Q: What does PBEsol on r2SCAN+rVV10 geometries give for Zr substituting for Nb at a (112̄0)-oriented 180° domain wall in R3c LiNbO₃ (the Y wall, charge -1, defect at (0, 0, 0) of the non-polar parent's rhombohedral cell, one defect per 82 Å² of wall) (remark: not checked against measurements; uncorrected for its images' field, which can attract the wall)?
A: The binding energy of the defect to the domain wall, positive for attraction is 0.058 eV and the absolute value of the defect energy difference between the two domains is 0.003 eV.

Task: estimate the r2SCAN-D4//ωB97X-D3(BJ) result for the gas-phase dissociative electron attachment e⁻ + GeCl3(OtBu) → GeCl3 + OtBu⁻ (remark: not checked against measurements).
Answer: thermodynamic threshold (T = 0 K) 1.71 eV